Within RPBE, Co at the Σ9 (111)/(-1-15)[1-10] asymmetric tilt grain boundary in fcc Cu (one solute atom per 1.00 nm²) (remark: the same calculation in r2SCAN missed its lab check) is found to have a min E$_{seg}$ vs. substitutional solute in bulk Cu (E$_{seg}$ < 0: segregation favored) of 0.03 eV.